{"compound": "gas-phase dissociative electron attachment e⁻ + MoCl3(NMe2) → MoCl2(NMe2)⁻ + Cl", "method": "PBE0-D3(BJ)//ωB97X-D3(BJ)", "remark": "not checked against measurements", "thermodynamic threshold (T = 0 K) [eV]": 2.16}
{"compound": "silicon (Si)", "system": "interstitial yttrium atom (Y_i), total magnetic moment 0 μB for q = +3 and 1 μB for q = +2", "method": "HSE06", "remark": "such values missed their lab check", "E_rel (q = +3, from the q = +2 geometry) [eV]": 0.07, "HR factor, q = +3, starting at the q = +2 geometry": 2.3, "ħΩ (charge +3, +3/+2 configuration coordinate) [meV]": 30, "E_rel (q = +2, from the q = +3 geometry) [eV]": 0.06, "HR factor, q = +2, starting at the q = +3 geometry": 2.2, "ħΩ (charge +2, +3/+2 configuration coordinate) [meV]": 30}
{"compound": "Al4Ca", "space_group": "I4/mmm, tetragonal", "system": "off-center Ca on the Al site, Wyckoff position 4e (Al)", "method": "RPBE + dilute-defect thermodynamics", "remark": "not checked against measurements; may depend on the cell's size", "effective defect formation energy in the stoichiometric compound at low temperature [eV]": 3.18}
{"compound": "H⁻ + LuH dissociation channel of isolated LuH2⁻", "method": "ωB97M-V//ωB97X-D3(BJ)", "remark": "not checked against measurements", "dissociation energy at 0 K [eV]": 2.37}
{"compound": "the gas-phase addition WO2Cl2 + SiH4 → WH(O)(SiH3O)Cl2", "method": "ωB97X-D3(BJ)", "distance in the product between the formerly bonded Si and H atoms [Å]": 4.31, "Mayer bond order (MBO) of the cleaved Si–H bond in the product": 0.00, "d(W–H) of the new bond in the product [Å]": 1.70, "Mayer bond order (MBO) of the newly formed W–H bond in the product": 0.94, "d(Si–O) of the new bond in the product [Å]": 1.67, "Mayer bond order (MBO) of the newly formed Si–O bond in the product": 0.98}
{"compound": "shandite-type Ni3Sn2S2", "system": "DFT-r2SCAN optimised crystal structure", "method": "PBEsol", "⟨v_F⟩ [×10⁵ m/s]": 3.76}
{"compound": "polar orthorhombic (Pca21) ZrO2 with Gd on 12.5% of the cation sites and Nb on 12.5% of the cation sites", "system": "zero stress, one Zr24Gd4Nb4O64 special quasirandom structure (SQS)", "method": "r2SCAN+rVV10", "remark": "not checked against measurements", "a-axis length [Å]": 5.294, "unit-cell edge b [Å]": 5.088, "c lattice parameter [Å]": 5.113}
{"compound": "BH3 adsorption complex on Si0.5Ge0.5(100)-(2x1) at an hydrogen coverage of one atom per dimer atom", "system": "coverage 0.82 × 10¹⁴ cm⁻², molecular state", "method": "r2SCAN+rVV10", "remark": "one random arrangement of the alloy", "length of the shortest adsorbate-to-surface B-Si bond [Å]": 2.23, "length of the shortest adsorbate-to-surface B-H bond [Å]": 1.31, "largest Δr(B–H) upon adsorption [Å]": 0.033}
{"compound": "a 5-atom W cluster on bare TaC(100)", "system": "lowest form found, unreacted with the surface", "method": "PBEsol", "remark": "the same calculation in r2SCAN+rVV10 missed its lab check", "island binding energy per atom with respect to well-separated adatoms (> 0 if bound) [eV]": 2.20, "reaction energy for cluster(N) → cluster(N−1) + isolated adatom, all adsorbed [eV]": 2.36, "formation energy per metal atom (reference: bulk metal) [eV]": 1.81, "E_bind per atom, free-atom reference (positive = stable) [eV]": 7.33, "fragmentation energy into adsorbed clusters of 3 and 2 atoms [eV]": 3.58}
{"compound": "gas-phase reaction Ir(Me-amd)(CO)2 → Ir(Me-amd)(CO) + CO", "system": "Me-amd: N,N'-dimethylacetamidinate", "method": "optB88-vdW//PBE0-D3(BJ)", "remark": "not checked against measurements", "ΔH_rxn at 298 K [kJ mol⁻¹]": 280.8}
{"compound": "isolated Ru⁰–Os⁰ atom pair", "system": "lowest electronic state found, classical scattering, repulsive part of the potential, vs. center-of-mass energy", "method": "scalar-relativistic r2SCAN", "remark": "not checked against measurements", "momentum transfer cross-section σ_mt at a collision energy of 100 eV [Å²]": 4.76, "momentum transfer cross-section σ_mt at a collision energy of 300 eV [Å²]": 3.28, "momentum transfer cross-section σ_mt at a collision energy of 1000 eV [Å²]": 1.98, "momentum transfer cross-section σ_mt at a collision energy of 3000 eV [Å²]": 1.12}
{"compound": "breakdown of Rh(CH3)(PF3)2 already adsorbed on rhodium (211) into Rh(PF3)2* and CH3*", "method": "harmonic transition-state theory on rev-vdW-DF2", "remark": "this method missed its lab check on barriers", "log10 of the forward rate constant in s⁻¹ at 200 °C": 12.1, "log10 of the forward rate constant in s⁻¹ at 300 °C": 12.3, "log10 of the forward rate constant in s⁻¹ at 400 °C": 12.4, "log10 of the reverse reaction rate per site in s⁻¹ at unit coverages and 300 °C": 5.9}